Calculated properties

According to DFT-r2SCAN, SnGe<sub>7</sub> [P-4m2] has a unit-cell edge length a of 4.090 Å, a lattice parameter c of 11.61 Å, a calculated density of 5.363 g/cc and an average nearest-neighbor distance of 2.492 Å.